First-principles data

At the BEEF-vdW level, SnZn4Mn (space group R3m) (constrained to the MnCu4Sn lattice) shows a near-Fermi-level density of states (DOS, window half-width ≈ 0.4 eV) of 0.607 states/eV per atom and a maximum spin magnetic moment on a single atom of 2.887 μ_B.
At the LDA level, SnIrHfLi (space group F-43m) shows a minimum optical phonon frequency ω_min at the Γ point (imaginary modes negative) of 154.4 cm-1.
According to rVV10, C7H7IN2O (space group P-1) (remark: doubtful) has a hole effective mass (harmonic mean over directions) of 2.902 m₀.
According to r²SCAN, Be3HgS3Se (space group Pmm2) has an average electron effective mass of 0.34 m₀.
According to GGA-PBEsol, V7Co (space group Im-3m) has a minimum optical phonon frequency ω_min at the Γ point (imaginary modes negative) of 109.5 cm-1.
At the HSE level, NaCl-type gallium telluride (under uniaxial strain of +0.5% in the [110] direction) shows a calculated E_g of 0.00 eV. When unstrained GaTe (layered, C2/m) is measured, the band gap is 1.66 eV (300 K).
At the GGA-PBEsol level, Ga3Hg4MgCa2 (space group P-4m2) shows a minimum optical phonon frequency ω_min at the Γ point (imaginary modes negative) of 30.38 cm-1.
According to MACE-MPA-0 (machine-learned potential), ZnNi3Y2Ge4 (space group P-4m2) (P = 4 GPa) has a V/N of 16.1 Å^3/atom.
At the GGA-PBEsol level, SiO2 (space group P42/mnm) (on the lattice of GeO2) shows a hole effective mass (harmonic mean over directions) of 1.357 m₀.
At the optB88-vdW level, C26H8Br2F14N2O4 (space group P-1) shows a calculated E_g of 1.78 eV.
According to vdW-DF3-opt1, BaPbNCl (space group Pmm2) (at 1.5 GPa) has a V/N of 25.5 Å^3/atom.
According to r²SCAN, Pd9Mn2Zr (space group P4/mmm) (under uniaxial strain of +1.2% in the [100] direction) has a near-Fermi-level density of states (DOS, window half-width ≈ 0.4 eV) of 0.627 states/eV per atom, a spin polarization near E_F of -9.25 % and a maximum spin magnetic moment on a single atom of 4.202 μ_B.
At the MACE-MPA-0 (machine-learned potential) level, SnSc4Te3 (space group Pm-3m) (remark: without LO-TO splitting) shows a highest phonon wavenumber at q = 0 (without LO–TO splitting) of 195 cm-1.
At the PET-OMAD-S (machine-learned potential) level, CuRu3Ti4 (space group C2/m) shows an E_f of -0.55 eV per atom.
According to GGA-PBEsol, TiW3Zr2C6 (space group P4mm) (+2% biaxial strain parallel to (100), zero out-of-plane strain) has a near-Fermi-level density of states (DOS, window half-width ≈ 0.4 eV) of 0.384 states/eV per atom, an energy relative to the unstrained structure of 18.10 meV/atom and a direction-averaged in-plane stress σ_ip (positive for tension) of 13.01 GPa.
At the MACE-MPA-0 (machine-learned potential) level, Al2In3N2As3 (space group R3m) shows a Hill-averaged shear modulus G_H of 27.54 GPa, a modulus of elasticity (Hill average) of 73.70 GPa, a C11 of 117.9 GPa, a C12 of 54.60 GPa, a C13 of 50.43 GPa and a C33 of 135.9 GPa.
According to LDA, Ba3As2S8 (space group P-3m1) (+1.5% biaxial strain in the (0001) plane, other dimensions held) has a hole effective mass (harmonic mean over directions) of 0.817 m₀.
At the HISS level, ordered Sc4Pt2CuZn0.5Cd0.5 (space group P2/m) (-0.8% biaxial strain parallel to (001)) shows a near-Fermi-level density of states (DOS, window half-width ≈ 0.4 eV) of 0.425 states/eV per atom.
According to LMBJ, Zn2MgTe3 (space group Imm2) has a calculated E_g of 2.61 eV.
According to r²SCAN, GaFe5 (space group C2/m) (treated as non-magnetic) has a crystal density of 9.177 g/cm³ and an average nearest-neighbor distance of 2.377 Å.
At the vdW-DF-cx level, ZrNb4 (space group C2/m) shows a near-Fermi-level density of states (DOS, window half-width ≈ 0.2 eV) of 1.582 states/eV per atom.
At the GGA-PBEsol level, Co5Ti3 (space group P4/mmm) shows a V/N of 12.1 Å^3/atom.
At the GGA-PBEsol level, ordered In0.5Al0.5S (space group C2/c) shows an E_f of -0.80 eV per atom.
According to r2SCAN+D4, CsNaTlBi (space group R3m) has an E_f of -0.38 eV per atom.